Crystal; Symmetry; Functional; Cell volume per atom [Å³/atom]
Zr3MgN; Pm-3m, no. 221; r2SCAN+SOC; 18.4